Formula	Symmetry	System	Theory	Remark	Result
gas-phase dissociation CoCl2(thf)⁻ (in loosely held pieces) → CoCl(thf)⁻ (as loosely held pieces) + Cl	-	thf: tetrahydrofuran	ωB97M-V//ωB97X-D3(BJ)	not checked against measurements	D(0 K) 5.31 eV
a-HfO2, initially bare, with O swapped for 2 F at 7.5 nm⁻²	-	recoil ejection of HfF5 from the surface, outward-normal kick to the whole HfF5 group incl. shared ligands, 2 Hf-F and 4 F-Hf bonds to the surface, Hf 1.82 Å below the highest atom, 1.19 nm² cell, 0 K, single trajectory at 16.5 eV recoil	r2SCAN molecular dynamics	may be off, as the trajectory didn't conserve energy well; a learned potential made the glass	maximum atomic displacement in the slab as the HfF5 clears the surface 2.14 angstrom
pristine MgO(100)	-	ordered monolayer of the alcohol C4H10O (R-OH → RO* + H*, R = butyl, H* on a surface anion), 4.55 molecules/nm², 2 per cell	optB88-vdW on rev-vdW-DF2 geometries	this kind of calculation missed its lab check; such changes were mostly too negative; protons moved, so the layer isn't quite the equation's product	Φ_coated − Φ_uncoated (step in E_vac at zero band bending) 0.04 eV
bare Nb(110) surface	-	ordered monolayer of the thiol C18H38S (R-SH → RS* + ½ H2, R = octadecyl)	rev-vdW-DF2	not checked against measurements; a small difference, which magnifies errors	incremental reaction energy per added molecule (3.72 → 4.34 nm⁻², negative if exothermic) -4.3 eV; incremental reaction energy per added molecule (4.34 → 5.21 nm⁻², negative if exothermic) -3.1 eV
reaction Si2H6* → 2 SiH3* on Si-terminated tetragonal MoSi2(112) precovered with 4.0 N(CH3)2 per nm²	-	slab area 1.24 × 10⁻¹⁴ cm² per cell	RPBE//rev-vdW-DF2	the barrier may be too high, as the path starts above the reactants' lowest state; the reactant is unbound in this method, so this means little	ETS − EIS, with the adsorbed reactant as initial state 2.51 eV
amorphous Si2N2O with 1.7 NH2, 3.4 OH and 3.4 NH per 100 Å²	-	recoil ejection of H from the surface, one trajectory with 5.65 eV imparted along the outward normal to the topmost atom, H, held to the surface by 1 H-N bond, 1.18 nm² surface cell at 0 K	r2SCAN molecular dynamics	a learned potential made the glass	H restoring force (t = 1.74 fs) 5.30 eV/Å; H restoring force (t = 4.13 fs) 4.46 eV/Å; H restoring force (t = 8.95 fs) 0.58 eV/Å; H restoring force (t = 16.71 fs) -0.02 eV/Å; H restoring force (t = 24.72 fs) 0.00 eV/Å; H restoring force (t = 31.74 fs) 0.01 eV/Å
a Si vacancy near the interface of SiO2 on the polar faces of 4H-SiC (model 3)	-	3.2 Å into the 4H-SiC from interface 1, the Si face, (0001), of 4H-SiC against SiO2, at a site bonded to 4 C	HISS	one site in one model; the defect moves or rebonds away from this site; the same calculation in HSE06 missed its lab check	defect level (+2/+1) above EV of 4H-SiC 1.28 eV
initial intermediate in aqueous-phase Si–O bond breaking by H3PO4 in the SiF3–OSiH3 cluster model of SiO2	-	1 further explicit water, etchant at 1 mol/L, associative path; at this point: adduct	ωB97M-V/SMD//B3LYP-D4	-	Wiberg index of the scissile Si–O bond to the leaving group 0.68; partial charge on the central Si from IAO population analysis 2.03 e; IAO-derived partial atomic charge on the O being displaced -1.01 e
clean Rh(111) surface	-	C atom (bonded to 3 H and N; one of 3 alike) of intact adsorbed AlH3(NMe3), at a coverage of 1.01/nm²	r2SCAN ΔSCF on r2SCAN+rVV10 geometries	not checked against measurements; partly dissociated, with a bond stretched by over 18%	initial-state part of the C 1s shift (relative to C bonded to 3 H and N in gaseous AlH3(NMe3), after adding the adsorbate-free surface's work function) 2.17 eV
amorphous oxide with a metal composition of In:Ga:Zn = 5:1:6	-	O atom (of a hydroxyl; neighbours In at 2.18 Å (which has 5 O), In at 2.22 Å (6 O), In at 2.55 Å (6 O); H at 0.971 Å; 0.97 Å from the defect) at interstitial H (charge +1; as a hydroxyl; nearest metals In at 2.6 Å, In at 2.7 Å, In at 2.7 Å, Zn at 2.9 Å and Ga at 2.9 Å)	r2SCAN ΔSCF	a learned potential made the glass; includes a lasting rearrangement of the glass; without the cell's charged background, about 0.2 eV higher per unit of positive charge	ΔBE(O 1s) relative to the O mean in the defect-free film 1.78 eV
CdTe	-	F substituting for Te, ground-state configuration in each charge state	DFT (r2SCAN)	not checked against measurements	ΔV_rel (q = -1, EF = EV) -38.0 Å^3; relaxation volume in charge state -1 with the Fermi level at the conduction band minimum -50.8 Å^3; lowest (most negative or least positive) strain derivative of the formation energy among defect orientations, (001) biaxial tension, charge state -1, Fermi level at the valence band maximum 32 meV/%; (dE_f/dε_∥)_max over orientations, (001) biaxial strain, tension positive, q = -1, EF = E_VBM 125 meV/%; dE_f/dε for uniaxial stress ∥ [110] (ε > 0 in tension, q = -1, EF = E_VBM, min. over orientations) 16 meV/%; formation energy change per unit tensile strain under [110] uniaxial stress, highest value over orientations, q = -1, EF at the valence band maximum 72 meV/%
AlN	-	pair made of Zr substituting for Al and interstitial N, charge +1, spin 1/2, about C1 symmetry, nucleus: Al with 4 N at 1.85 to 1.87 Å, 2.7 Å from the atom with the most spin	DD-PBE0 on HSE06 geometries	the isotropic part lacks core polarization	isotropic hyperfine parameter a for ²⁷Al 61.7 MHz; ²⁷Al dipolar hyperfine coupling b (A∥ = a_iso + 2b) 7.52 MHz
a single Y adatom on Cu(100)	-	-	DFT (PBEsol)	the same calculation in r2SCAN+rVV10 missed its lab check on metal adatoms	Ead, free-atom reference (negative for exothermic adsorption) -4.628 eV
magnesium interstitial in amorphous NbN	-	geometry-optimized from the largest cavities, site average	PBEsol on r2SCAN geometries	the same calculation in r2SCAN missed its lab check; a learned potential made the glass; an estimate, as the glass settled further at some sites; the glass settled further at some sites; single hops understate the barrier to diffusion	saddle-point solution energy of the lowest-barrier hop vs. bulk Mg 1.43 eV
Ge	Fd-3m	S on Ge's site at the Lomer edge dislocation, Burgers vector 1/2⟨110⟩, line along ⟨110⟩, glide plane (001), core structure: 5/7 ring, one defect per 16.1 Å of line	DFT (r2SCAN)	the crystal between the cell's cores is strongly sheared	S nearest-neighbour distance at the dislocation core (q = +2) 2.38 angstrom; Löwdin atomic charge of S at the dislocation core (defect charge state +2) 0.01 e; distance r from the core center, most stable site, charge state +2 4.5 angstrom; Voronoi excess volume, before segregation, of its most favourable core site at charge +2 -10.7 %
bare hexagonal La2O3(0001)	-	ordered monolayer of the thiol C12H26S (R-SH → RS* + H*, R = dodecyl, H* on a surface anion), 4.99 molecules per nm², 2 per cell	optB88-vdW on rev-vdW-DF2 geometries	not checked against measurements; includes a rearrangement of the surface	energy change per molecule on reaction of the gas with the uncoated surface (negative if energy is released) -1.95 eV